Computed values

crystal  symmetry  case  theory  result
Ca6AuZn5  C2/m  Mg_{Zn} (next to 8 Ca), substitution level 1/15  r2SCAN  density of states within about 0.4 eV of the Fermi level 0.637 states/eV per atom
TaWRu6  P4/mmm  -  HSE12  density of states within about 0.4 eV of the Fermi level 0.742 states/eV per atom
MgSc2In  C2/m  -  LDA  density of states within about 0.4 eV of the Fermi level 0.909 states/eV per atom
YScAu2Ge2  P3m1  Ni_{Au} (7-fold site), substitution level 1/8  rev-vdW-DF2  density of states within about 0.4 eV of the Fermi level 0.203 states/eV per atom
La3Sb  Pm-3m  -  HSE06  density of states within about 0.4 eV of the Fermi level 0.959 states/eV per atom
CaLaPdCu  Amm2  -  r²SCAN+SOC  density of states within about 0.4 eV of the Fermi level 0.649 states/eV per atom
Ba2SrAg6  P6/mmm  Pb_{Ag}, 5.56% Pb doping  PBEsol  density of states within about 0.4 eV of the Fermi level 0.445 states/eV per atom
PtPd5Ag4  P4/mmm  O_{i}^0, 40-atom supercell  PBEsol  density of states within about 0.4 eV of the Fermi level 0.847 states/eV per atom
TaReSi  P31m  Ta-site vanadium, substitution level 1/9  HSE06  density of states within about 0.4 eV of the Fermi level 0.427 states/eV per atom
Cr3Si-type Nb3Si  -  Cu_{Nb}, substitution level 1/24  r²SCAN+rVV10+SOC  density of states within about 0.4 eV of the Fermi level 0.823 states/eV per atom
magnetite (Fe3O4)  Fd-3m  Cl substituting for Fe (4-fold site), 1 in 12  AM05  density of states within about 0.4 eV of the Fermi level 1.086 states/eV per atom; spin polarisation near the Fermi level -24.18 %; net spin moment of the cell 43.76 μB; largest spin moment on one atom 3.831 μB
Hf3ZrN2  P-3m1  F_{N} (next to 6 Hf), substitution level 1/12  WC  density of states within about 0.4 eV of the Fermi level 0.645 states/eV per atom
CuCd6InO8  P-42m  -  HSE06  density of states within about 0.4 eV of the Fermi level 0.127 states/eV per atom; spin polarisation near the Fermi level -48.55 %; largest spin moment on one atom 0.677 μB
Fe12PtPd3  Im-3m  v_{Fe}^0, 32-atom supercell  r2SCAN  density of states within about 0.4 eV of the Fermi level 0.800 states/eV per atom; spin polarisation near the Fermi level -69.44 %; net spin moment of the cell 71.36 μB; largest spin moment on one atom 3.147 μB
Ni3Ti-type TiPd3  -  In_{Pd} (site 2 of 2), substitution level 1/36  r2SCAN  density of states within about 0.4 eV of the Fermi level 0.603 states/eV per atom
Co3Ni  I4/mmm  Zn_{Co} (site 2 of 2), substitution level 1/24  TASK  density of states within about 0.4 eV of the Fermi level 0.824 states/eV per atom; spin polarisation near the Fermi level -71.56 %; net spin moment of the cell 48.35 μB; largest spin moment on one atom 1.957 μB
Hf2Si (dihafnium silicide)  I4/mcm  Cu_{Hf}, 25% Cu doping  r2SCAN  density of states within about 0.4 eV of the Fermi level 0.654 states/eV per atom
Sc2PdAg  Fm-3m  neutral Ag vacancy, 32-atom cell  r²SCAN+SOC  density of states within about 0.4 eV of the Fermi level 0.756 states/eV per atom
Fe6Pt3PdNi2  P4/mmm  Cr_{Fe} (site 1 of 3), 16.7% Cr doping  HISS  density of states within about 0.4 eV of the Fermi level 0.369 states/eV per atom; spin polarisation near the Fermi level -29.89 %; net spin moment of the cell 21.9 μB; largest spin moment on one atom 3.446 μB
Sr2RuNbO6  Fm-3m  Pd_{Ru}, substitution level 1/4  r2SCAN  density of states within about 0.4 eV of the Fermi level 0.257 states/eV per atom
Ti2ZrMoSe3S5  Cm  -  MS1  density of states within about 0.4 eV of the Fermi level 0.291 states/eV per atom; spin polarisation near the Fermi level 70.38 %; largest spin moment on one atom 1.557 μB
Nb3WS8  Cm  Ta_{Nb} (site 2 of 3), substitution level 1/9  r²SCAN+rVV10  density of states within about 0.4 eV of the Fermi level 0.538 states/eV per atom
Ca2Pt4Zn3Ga  P-4m2  neutral Zn vacancy (4-fold site), 30-atom cell  AM05  density of states within about 0.4 eV of the Fermi level 0.315 states/eV per atom
WCoGe2Si2  P4/mmm  -  LAK  density of states within about 0.4 eV of the Fermi level 0.268 states/eV per atom